[HSE03] MgLaRhSi2 (F222): theoretical band gap = 0.00 eV
[HISS] Li3CuCl4 (R3m), (11-20) face, 3.8 Å film: theoretical band gap = 5.74 eV